* Ce2H2IBr3 (P3m1): r2SCAN+rVV10 magnitude of the spin contribution to the cerium magnetic moment in the presence of SOC 0.93 μB
* monoclinic Na2Pb3NpSe6 (sodium lead neptunium selenide) (C2/m, monoclinic): r2SCAN+rVV10 electron effective mass 6.10 mₑ
* monoclinic Ba2CeBe2P4 (barium cerium beryllium phosphide) (C2/m, monoclinic): DFT-r2SCAN hole effective mass at 5° from the c axis 0.85 mₑ, hole effective mass along b 0.91 mₑ, effective hole mass along a direction tilted 5° from the normal to the b–c plane 1.6 mₑ
* orthorhombic La3AsTe2 (Immm, orthorhombic): DFT-HSE06 theoretical band gap 0.00 eV
* K2PuBr6 (C2/m): r2SCAN+rVV10 E above hull 13 meV per atom, cohesive energy of the solid 3.40 eV/atom, mass per unit volume 4.35 g/cm3, ΔH_f (incl. SOC) -1.811 eV/atom
* Ir5Pd (Cmmm): DFT-r2SCAN formation enthalpy 0.09 eV/atom
* triclinic C14H14BrNO3 (P-1, triclinic): r2SCAN+rVV10 shifted to the HSE06 gap real part of the refractive index for E ∥ a at 589 nm 1.63, n at 589 nm along the indicatrix axis 41° from the crystallographic c axis 1.91, refractive index n at 25° from [010] (λ = 589 nm) 2.17
* trigonal SnSb4Se7 (P-3m1, trigonal): r2SCAN+rVV10 linear pressure coefficient of E_g -133 meV/GPa, theoretical ∂E_g/∂(ln V) 4.54 eV, theoretical change in the smallest direct energy gap per unit volumetric strain 4.54 eV, hydrostatic bulk modulus 34.1 GPa